Computed values

r²SCAN run on Ti₉Mg₃O₁₆ (Pm) finished: volumetric mass density = 4.14 g/cc, formation energy with respect to competing phases = 44 meV atom⁻¹, atomisation energy per atom = 6.37 eV/atom